Relaxed structures from a DFT study of a Si vacancy near the interface of nitrided SiO2 on the polar faces of 4H-SiC

They can include metastable forms and reference structures, such as a clean host or a free molecule. Learned potentials proposed many of the starting structures, and made any amorphous part.

A periodic cell (C83H3N13O62Si121, charge -4), relaxed in HSE06:
282
Lattice="11.0972 0 0 -0.4268 11.089 0 -0.4669 -0.38 26.8402" pbc="T T T"
C 7.975 0.699 0.578
C 0.417 7.776 0.604
C 3.355 7.308 0.745
N -0.014 0.247 0.803
C 2.1 2.091 0.761
C 10.093 2.992 0.845
C 6.296 6.461 0.818
N 8.001 8.665 0.786
C 1.206 5.005 0.903
N 5.328 9.598 0.92
N 5.006 1.389 0.975
N 7.086 3.605 1.012
N 4.19 4.287 1.016
N 9.228 5.84 1.031
N 2.434 10.267 0.973
Si 7.091 9.944 1.247
Si 9.787 1.132 1.308
Si 5.06 7.872 1.332
Si 1.937 8.527 1.293
Si 1.536 0.351 1.367
Si 6.689 1.893 1.374
Si 3.771 2.605 1.399
Si 0.762 3.307 1.442
Si 2.925 5.533 1.435
Si -0.151 6.303 1.448
Si 8.015 7.127 1.39
Si 4.089 10.758 1.398
Si 8.774 4.183 1.452
Si 5.829 4.768 1.464
C 9.669 1.142 3.248
C 1.98 8.508 3.236
C 7.116 10.042 3.223
C 1.578 0.387 3.295
C 6.704 1.864 3.281
C 3.712 2.602 3.307
C 0.736 3.33 3.325
C 8.819 4.098 3.336
C 5.849 4.834 3.343
C 2.872 5.575 3.321
C -0.132 6.304 3.332
C 7.973 7.062 3.313
C 4.995 7.789 3.251
C 4.128 10.751 3.3
C 10.109 9.261 3.472
Si 8.848 10.473 3.829
Si 6.275 0.138 3.885
Si 3.266 0.874 3.908
Si 0.285 1.591 3.883
Si 8.411 2.354 3.892
Si 5.424 3.096 3.913
Si 2.441 3.839 3.914
Si 10.541 4.582 3.909
Si 7.557 5.354 3.927
Si 4.576 6.078 3.908
Si 1.568 6.812 3.886
Si 9.686 7.585 3.895
Si 6.714 8.315 3.86
Si 3.685 9.015 3.859
Si 0.68 9.738 3.862
C 6.262 0.15 5.812
C 3.284 0.889 5.822
C 0.29 1.61 5.807
C 8.401 2.365 5.81
C 5.425 3.103 5.819
C 2.438 3.844 5.82
C 10.544 4.572 5.818
C 7.545 5.331 5.83
C 4.572 6.072 5.816
C 1.578 6.802 5.815
C 9.672 7.509 5.835
C 6.693 8.293 5.803
C 3.707 9.011 5.796
C 0.757 9.752 5.816
C 8.8 10.514 5.799
Si 10.109 9.266 6.322
Si 1.576 0.372 6.396
Si 9.673 1.115 6.392
Si 6.701 1.867 6.411
Si 3.719 2.61 6.406
Si 0.724 3.336 6.396
Si 8.826 4.094 6.394
Si 5.845 4.834 6.414
Si 2.862 5.578 6.402
Si -0.141 6.311 6.401
Si 7.977 7.056 6.415
Si 4.994 7.797 6.406
Si 2.002 8.527 6.416
Si 7.123 10.015 6.405
Si 4.131 10.738 6.404
C 1.577 0.378 8.302
C 9.683 1.119 8.297
C 6.699 1.872 8.325
C 3.726 2.614 8.308
C 0.73 3.347 8.309
C 8.822 4.099 8.293
C 5.84 4.831 8.327
C 2.872 5.571 8.308
C -0.135 6.314 8.305
C 7.97 7.053 8.336
C 4.984 7.785 8.327
C 2.002 8.514 8.343
C 10.112 9.269 8.299
C 7.113 10.002 8.328
C 4.131 10.734 8.329
Si -0.126 -0.103 8.914
Si 7.981 0.636 8.925
Si 4.99 1.373 8.93
Si 2.026 2.087 8.881
Si 10.087 2.847 8.86
Si 7.126 3.603 8.925
Si 4.138 4.337 8.938
Si 1.158 5.106 8.882
Si 9.262 5.817 8.92
Si 6.266 6.558 8.938
Si 3.281 7.287 8.948
Si 0.279 8.036 8.929
Si 8.412 8.784 8.921
Si 5.412 9.502 8.94
Si 2.419 10.242 8.943
C 10.079 2.847 10.724
C -0.116 -0.088 10.845
C 7.981 0.643 10.841
C 4.986 1.374 10.843
C 2.041 2.077 10.757
C 7.132 3.607 10.839
C 1.162 5.116 10.76
C 9.266 5.81 10.842
C 8.409 8.789 10.839
C 4.141 4.337 10.866
C 6.267 6.553 10.852
C 3.274 7.277 10.875
C 0.272 8.027 10.865
C 5.404 9.49 10.859
C 2.416 10.236 10.875
Si 0.727 3.344 11.133
Si 9.703 1.152 11.422
Si 6.694 1.882 11.429
Si 8.86 4.074 11.426
Si 7.985 7.058 11.422
Si 7.113 10.007 11.44
Si 1.582 0.403 11.486
Si 3.699 2.608 11.452
Si 5.859 4.831 11.469
Si 2.84 5.549 11.481
Si -0.126 6.287 11.472
Si 4.979 7.758 11.486
Si 1.977 8.502 11.473
Si 10.111 9.29 11.46
Si 4.131 10.733 11.451
C 0.729 3.337 12.864
C 9.721 1.18 13.336
C 6.678 1.893 13.311
C 7.994 7.068 13.3
C 7.103 10.018 13.339
C 3.682 2.622 13.375
C 8.897 4.058 13.359
C 5.901 4.839 13.4
C 2.819 5.509 13.434
C -0.134 6.26 13.444
C 4.962 7.727 13.424
C 1.961 8.492 13.374
C 10.107 9.322 13.385
C 4.129 10.72 13.354
C 1.584 0.427 13.495
Si 6.248 0.168 13.931
Si 0.352 1.848 13.883
Si 8.401 2.365 13.917
Si 2.204 3.744 13.877
Si -0.379 4.39 13.885
Si 7.661 5.341 13.914
Si 9.674 7.592 13.943
Si 3.677 8.99 13.921
Si 8.797 10.563 13.933
Si 3.327 0.897 13.996
Si 5.416 3.134 13.981
Si 6.695 8.272 13.96
Si 4.546 5.967 14.053
Si 1.56 6.741 14.071
Si 0.712 9.754 14.055
C 0.727 3.309 15.178
H 6.716 8.268 15.443
O 7.956 5.467 15.534
O 3.633 0.978 15.626
O 8.38 2.195 15.563
O 3.481 8.949 15.55
O 8.543 10.744 15.575
N 6.292 0.415 15.681
O 4.543 5.673 15.703
N 9.508 7.79 15.663
N 5.372 3.107 15.752
N 0.733 9.44 15.81
N 1.625 6.808 15.859
Si 7.912 0.757 16.178
Si 5.051 1.469 16.278
H 0.711 3.282 16.266
Si 2.123 8.449 16.275
Si 8.988 6.338 16.418
Si 5.015 4.493 16.731
O 10.353 5.459 16.701
Si -0.616 8.786 16.687
Si 0.606 6.272 17.17
O 6.131 5.176 17.705
O 8.219 6.791 17.735
O 0.023 7.694 17.716
O 7.905 0.858 17.758
O 3.939 3.925 17.85
O 2.574 8.451 17.806
O 9.794 9.708 17.824
O 4.9 1.508 17.895
Si 6.893 6.34 18.525
O 1.163 5.664 18.586
O 5.967 7.657 18.708
O 0.289 0.665 18.824
Si 4.008 2.573 18.759
O 2.518 1.984 18.958
Si 10.028 10.479 19.222
Si 7.625 0.374 19.266
Si 2.463 8.86 19.349
O 6.038 10.323 19.304
O 2.077 10.429 19.38
Si 1.722 0.745 19.583
O 9.006 -0.258 19.757
Si 5.543 8.828 19.752
O 7.479 5.777 19.904
Si 0.706 6.357 20.028
O 3.948 8.771 19.96
O 7.428 1.726 20.111
O 10.168 6.177 20.131
O 1.426 7.837 20.063
O 4.637 2.752 20.218
O -0.361 9.839 20.561
Si 8.822 5.493 20.776
O 8.934 3.862 20.861
O 6.217 8.448 21.147
O 1.409 0.884 21.169
Si 7.92 2.683 21.344
O 1.276 5.638 21.349
Si 5.14 2.571 21.753
O 6.546 3.373 21.863
Si 0.211 10.695 21.858
O 7.643 10.368 22.135
O 5.498 1.044 22.154
O 8.548 6.121 22.208
O 8.627 1.791 22.478
Si 6.63 9.178 22.525
O 3.989 3.048 22.737
O 10.513 0.063 22.766
O 1.272 9.931 22.792
Si 8.95 0.295 23.035
Si 1.306 5.729 22.981
O 5.347 9.804 23.25
O 7.344 8.111 23.436
O 1.894 4.327 23.467
O 2.264 6.914 23.475
Si 5.314 0.226 23.56
O -0.143 5.958 23.602
Si 7.782 6.576 23.554
O 6.489 5.632 23.744
O 3.742 0.211 23.808
Si 3.204 3.606 24.044
Si 2.062 10.36 24.173
O 4.595 7.244 24.453
O 8.564 -0.054 24.557
O 4.246 4.618 24.726
O 6.155 0.858 24.784
Si 5.308 5.833 24.837
O 8.758 6.578 24.796
Si 3.03 7.5 24.779
O 2.636 9.047 24.871
O 1.545 0.139 25.113
O 2.644 2.5 25.053
Si 10.213 5.965 25.074
O -0.029 2.149 25.257
O 8.311 2.287 25.34
O 9.932 4.401 25.39
Si 7.611 0.816 25.59
Si 1.43 1.632 25.765
Si 9.74 2.874 25.884
O -0.005 6.9 26.028
O 2.747 6.712 26.144
O 6.028 5.904 26.243
H 0.773 4.64 26.653

A periodic cell (C83H3N13O62Si121, charge -4), relaxed in HSE06:
282
Lattice="11.0972 0 0 -0.4268 11.089 0 -0.4669 -0.38 26.8402" pbc="T T T"
C 7.947 0.698 0.579
N -0.02 0.306 0.794
C 2.068 2.164 0.768
C 10.066 3.039 0.833
C 6.194 6.5 0.816
C 3.139 7.394 0.808
N 7.965 8.679 0.768
C 1.168 5.129 0.921
N 5.283 9.62 0.923
N 4.989 1.426 0.984
N 7.064 3.641 1.015
N 4.156 4.331 1.03
N 9.148 5.897 1.005
N 2.417 10.34 1.033
Si -0.22 6.61 1.211
Si 7.049 9.95 1.232
Si 9.777 1.181 1.288
Si 4.944 7.912 1.339
Si 1.522 0.414 1.381
Si 6.678 1.925 1.366
Si 3.75 2.646 1.404
Si 0.728 3.408 1.444
Si 8.764 4.242 1.444
Si 7.947 7.142 1.376
Si 4.079 10.8 1.424
Si 5.797 4.794 1.474
Si 2.874 5.574 1.471
Si 1.798 8.694 1.55
C -0.056 8.446 1.704
C 10.387 9.041 3.082
C 9.705 1.121 3.219
C 7.161 10.021 3.197
C 1.605 0.384 3.316
C 6.729 1.867 3.272
C 3.727 2.61 3.314
C 0.751 3.323 3.324
C 8.836 4.089 3.33
C 2.885 5.583 3.348
C 8.002 7.055 3.308
C 5.027 7.79 3.26
C 4.177 10.764 3.326
C 5.861 4.837 3.352
C -0.107 6.235 3.35
C 2.119 8.535 3.41
Si 8.96 10.39 3.64
Si 6.332 0.143 3.88
Si 3.303 0.881 3.921
Si 0.316 1.593 3.876
Si 8.436 2.34 3.875
Si 5.446 3.096 3.913
Si 2.453 3.843 3.922
Si 10.564 4.57 3.912
Si 7.579 5.342 3.924
Si 4.591 6.081 3.922
Si 1.568 6.806 3.907
Si 9.755 7.468 3.88
Si 6.748 8.296 3.85
Si 3.784 9.031 3.939
Si 0.805 9.725 3.929
C 8.905 10.438 5.683
C 6.32 0.138 5.807
C 3.323 0.876 5.835
C 0.329 1.602 5.8
C 8.439 2.337 5.796
C 5.458 3.091 5.82
C 2.465 3.834 5.829
C 10.568 4.545 5.833
C 7.58 5.316 5.83
C 4.602 6.066 5.83
C 1.612 6.789 5.839
C 9.713 7.522 5.816
C 6.727 8.273 5.793
C 0.769 9.739 5.838
C 3.771 9.013 5.853
Si 9.721 1.076 6.34
Si 1.61 0.37 6.403
Si 6.74 1.855 6.407
Si 3.75 2.603 6.412
Si 0.75 3.326 6.402
Si 8.859 4.07 6.393
Si 5.877 4.824 6.416
Si 2.892 5.567 6.412
Si -0.107 6.29 6.387
Si 8.013 7.044 6.403
Si 5.038 7.785 6.43
Si 2.048 8.51 6.423
Si 10.153 9.238 6.385
Si 7.189 9.988 6.356
Si 4.186 10.735 6.424
C 1.611 0.365 8.305
C 9.712 1.087 8.263
C 6.732 1.858 8.322
C 3.758 2.604 8.313
C 0.761 3.33 8.314
C 8.848 4.08 8.292
C 5.871 4.817 8.33
C 2.903 5.558 8.317
C -0.11 6.3 8.301
C 8.005 7.037 8.329
C 5.024 7.77 8.341
C 2.035 8.506 8.349
C 10.145 9.252 8.317
C 7.163 9.989 8.296
C 4.17 10.729 8.341
Si 10.114 2.824 8.844
Si -0.094 -0.115 8.917
Si 8.014 0.62 8.913
Si 5.024 1.366 8.936
Si 2.059 2.076 8.885
Si 7.155 3.588 8.926
Si 4.167 4.326 8.944
Si 1.185 5.092 8.881
Si 9.293 5.798 8.917
Si 6.301 6.54 8.942
Si 0.316 8.014 8.937
Si 8.44 8.765 8.923
Si 5.455 9.492 8.932
Si 2.456 10.231 8.948
Si 3.314 7.275 8.954
C 10.103 2.825 10.712
C -0.09 -0.101 10.844
C 8.009 0.627 10.833
C 5.013 1.363 10.847
C 2.068 2.063 10.76
C 7.157 3.592 10.838
C 1.185 5.103 10.759
C 9.292 5.794 10.839
C 8.434 8.774 10.838
C 4.167 4.325 10.87
C 6.296 6.538 10.853
C 3.301 7.265 10.878
C 0.298 8.013 10.868
C 5.438 9.48 10.854
C 2.444 10.223 10.879
Si 0.75 3.329 11.128
Si 9.728 1.137 11.421
Si 6.721 1.867 11.428
Si 8.885 4.057 11.42
Si 8.011 7.042 11.423
Si 7.141 9.995 11.442
Si 1.609 0.39 11.488
Si 3.724 2.596 11.455
Si 5.885 4.816 11.47
Si 2.862 5.537 11.482
Si -0.102 6.272 11.474
Si 5.007 7.747 11.484
Si 2.003 8.489 11.479
Si 10.136 9.277 11.46
Si 4.16 10.721 11.451
C 0.747 3.324 12.86
C 9.742 1.168 13.334
C 6.699 1.879 13.309
C 8.015 7.054 13.298
C 7.124 10.006 13.341
C 3.702 2.608 13.375
C 8.919 4.045 13.353
C 5.921 4.826 13.399
C 2.835 5.497 13.433
C -0.116 6.247 13.445
C 4.983 7.716 13.421
C 1.979 8.479 13.379
C 10.125 9.311 13.385
C 4.15 10.705 13.355
C 1.604 0.414 13.494
Si 6.267 0.157 13.934
Si 0.371 1.836 13.881
Si 8.422 2.354 13.912
Si 2.223 3.731 13.874
Si -0.36 4.378 13.882
Si 7.681 5.327 13.91
Si 9.693 7.579 13.942
Si 3.696 8.976 13.926
Si 8.815 10.553 13.936
Si 3.346 0.883 13.995
Si 5.435 3.121 13.98
Si 4.563 5.955 14.046
Si 6.716 8.259 13.959
Si 1.576 6.726 14.08
Si 0.729 9.742 14.056
C 0.744 3.297 15.175
H 6.734 8.252 15.442
O 7.973 5.45 15.53
O 3.645 0.962 15.626
O 8.397 2.193 15.558
O 3.494 8.93 15.555
O 8.555 10.744 15.576
N 6.305 0.41 15.683
N 5.381 3.096 15.749
O 4.546 5.664 15.692
N 9.52 7.778 15.66
N 0.742 9.431 15.809
N 1.628 6.794 15.872
Si 7.924 0.76 16.178
Si 5.06 1.461 16.282
H 0.728 3.271 16.263
Si 2.129 8.437 16.277
Si 8.993 6.33 16.418
Si 5.009 4.483 16.72
O 10.355 5.453 16.718
Si -0.613 8.781 16.684
Si 0.605 6.269 17.191
O 6.122 5.169 17.689
O 8.204 6.794 17.721
O 0.02 7.695 17.722
O 7.902 0.882 17.756
O 3.922 3.922 17.83
O 2.564 8.45 17.811
O 9.781 9.703 17.811
O 4.894 1.512 17.898
Si 6.868 6.349 18.497
O 1.135 5.672 18.625
O 5.936 7.667 18.656
O 0.266 0.666 18.806
Si 3.986 2.576 18.751
O 2.498 1.981 18.94
Si 10.003 10.482 19.206
Si 7.601 0.386 19.257
O 6.013 10.334 19.269
Si 2.441 8.865 19.351
O 2.055 10.434 19.378
Si 1.695 0.749 19.572
O 8.981 -0.256 19.741
Si 5.521 8.835 19.708
O 7.432 5.788 19.884
O 3.931 8.778 19.952
O 7.393 1.729 20.114
O 10.111 6.204 20.13
Si 0.653 6.384 20.054
O 1.4 7.853 20.072
O 4.59 2.777 20.217
O -0.392 9.844 20.548
Si 8.766 5.505 20.765
O 8.89 3.874 20.852
O 6.215 8.445 21.09
O 1.369 0.894 21.155
Si 7.872 2.698 21.343
O 1.171 5.699 21.411
Si 5.086 2.619 21.759
Si 0.158 10.712 21.845
O 6.502 3.406 21.851
O 7.564 10.408 22.098
O 5.439 1.095 22.167
O 8.456 6.12 22.196
O 8.564 1.812 22.493
Si 6.569 9.2 22.47
O 10.446 0.083 22.732
O 3.938 3.127 22.736
O 1.2 9.952 22.801
Si 8.886 0.304 23.019
Si 1.203 5.77 23.046
O 5.249 9.804 23.15
O 7.276 8.148 23.401
Si 5.245 0.221 23.534
O 1.788 4.347 23.481
Si 7.654 6.594 23.514
O 2.196 6.931 23.536
O 6.317 5.708 23.694
O -0.222 6.03 23.706
O 3.674 0.232 23.779
Si 3.12 3.65 24.041
Si 1.992 10.397 24.173
O 8.51 -0.104 24.531
O 4.486 7.308 24.624
O 4.118 4.688 24.748
O 6.094 0.776 24.787
O 8.591 6.546 24.776
Si 5.207 5.876 24.864
Si 2.907 7.545 24.857
O 2.551 9.098 24.895
O 2.595 2.52 25.039
O 1.496 0.171 25.131
Si 10.006 5.875 25.105
O 9.721 4.3 25.23
O -0.076 2.152 25.259
O 8.242 2.208 25.348
Si 7.554 0.746 25.584
Si 1.386 1.666 25.775
Si 9.661 2.831 25.862
O 2.49 6.807 26.215
O 5.971 5.878 26.252
O -0.426 6.583 26.341
H 0.81 4.699 26.672
